Calculated properties

r²SCAN run on Ba2HTeO6 (P1) finished: volume = 15.1 Å³ per atom
r2SCAN+U run on RaCe2Mn2O7 (I4/mmm) finished: resistivity times mean free path along worst axis = 162 ×10⁻¹⁶ Ω m², spin polarisation of current = 100 %